## AlSc₅Zn₄ (#123), (101) face, 9.7 Å slab
HSE results
E_vac − EF: 3.6 eV

## Al₂NiPd₆, (001)-oriented film, ~12 Å slab cut parallel to {110} of the tetragonal parent structure, with Ga occupying the outermost Al sites
r²SCAN results
E_vac − EF: 4.8 eV

## AuBa₂ (#140), (100) face, 3.9 Å slab
HSEsol results
E_vac − EF: 2.2 eV

## ZrTiAg (I4mm), (110) surface, 8.7 Å film
r²SCAN results
E_vac − EF: 3.7 eV

## CNbV₂ (#63), (010) face, 4.4 Å slab
GGA-PBEsol results
E_vac − EF: 3.9 eV

## Ag₂GaSnSr (#44), (010) face, 9.0 Å slab
HSE results
E_vac − EF: 3.6 eV

## Ba₃Bi₄In₂, (010)-oriented film, ca. 7 Å thick, in the ordered crystal's own setting, outermost In sites occupied by Tl
WC results
E_vac − EF: 3.4 eV

## Cr2ZrS4, (001) film, about 11 Å thick (on the ordered crystal's own axes)
HSE results
E_vac − EF: 4.6 eV